At the SG4 level, P_N in Ti5C4N in R-3m (1 of 4 replaced) shows an electronic density of states near the Fermi level (within about 0.4 eV) of 0.229 states/eV per atom. According to HISS, Sc_Mg[0] (next to 1 Mg, 3 Sc and 12 Zn) in Mg3ScZn8 in P3m1 (periodic cell with 36 atoms) has an electronic density of states near the Fermi level (within about 0.4 eV) of 0.298 states/eV per atom. According to optB86b-vdW, Cd_Ni in B2 NiAl in Pm-3m (1 of 16 replaced) has an electronic density of states near the Fermi level (within about 0.4 eV) of 0.399 states/eV per atom. According to r2SCAN-L, Au substituting for Pd (4-fold site) in Y2Pd3AgAl4 in C222 (1 in 9) has an electronic density of states near the Fermi level (within about 0.4 eV) of 0.598 states/eV per atom. According to SG4, Ag4Zn8Ga in Pmm2 has an electronic density of states near the Fermi level (within about 0.4 eV) of 0.273 states/eV per atom. At the AM05 level, a neutral In-on-La antisite in LaInO in P4/nmm (24-atom cell) shows an electronic density of states near the Fermi level (within about 0.4 eV) of 0.385 states/eV per atom. According to r2SCAN+rVV10, CrSnO2 in P63/mmc (remark: doubtful) has an electronic density of states near the Fermi level (within about 0.4 eV) of 0.125 states/eV per atom. According to SG4, ordered Ti3Te0.5Se0.5 in Pm-3 has an electronic density of states near the Fermi level (within about 0.4 eV) of 1.314 states/eV per atom, a highest zone-center phonon frequency of the computed cell of 289.6 cm-1 and a Ti3Te–Ti3Se mixing energy (Pm-3n endmembers as reference) of 16.28 meV atom⁻¹. At the HSE level, Y8Sb3Te4S in R-3m shows an electronic density of states near the Fermi level (within about 0.4 eV) of 0.364 states/eV per atom. According to DFT-LDA, S_Te[0] in VSnS3Te in P3m1 (periodic cell with 24 atoms) has an electronic density of states near the Fermi level (within about 0.4 eV) of 0.464 states/eV per atom, a spin polarization around the Fermi energy of 59.70 %, a total spin magnetic moment of the cell of 4.421 μ_B and a largest atomic spin magnetic moment of 1.194 μ_B. At the GGA-PBEsol level, Au_Rh in RhPt5In2 in Pbam (1 of 4 replaced) shows an electronic density of states near the Fermi level (within about 0.4 eV) of 0.733 states/eV per atom. According to mBEEF, Ti2NbPd in P4/mmm has an electronic density of states near the Fermi level (within about 0.4 eV) of 0.973 states/eV per atom.